Calculated properties

At the r²SCAN+rVV10 level, a loss peak (mostly the O-H stretch of OH bonded to Hf; the higher in wavenumber of 2 such) in the infrared difference spectrum (after less before, reacting groups only, field normal to the surface, 20 cm-1 line width) of the step Hf-O-H* + Ti(OMe)4 → Hf-O-Ti(OMe)3* + MeOH (earlier: HfCl4 binds at O-H and loses Cl as HCl, then H2O replaces the grafted group's Cl with OH, releasing HCl (three times)) on hydroxylated α-cristobalite SiO2(101) (single silanols, 4.9 OH/nm²) (1.6 nm² per periodic cell) (remark: such values missed their lab check in r2SCAN+rVV10; the product may have lower forms) shows a vibrational frequency in the harmonic approximation of 3928 cm⁻¹.
At the rev-vdW-DF2 level, the band of the rock of SiH3 bonded to O (2 modes per cell) at the reacting site before the step O-H* + O-SiH3* → (O)2SiH2* + H2 (earlier: SiH3(NiPr2) binds at O-H and loses NiPr2 as HNiPr2) on amorphous InGaZnO4 with 6.9 OH/nm² (1.2 nm² per periodic cell) (remark: such values missed their lab check in r2SCAN+rVV10; one small patch, and a learned potential made the glass) shows an intensity-weighted band centre (harmonic) of 703 cm⁻¹.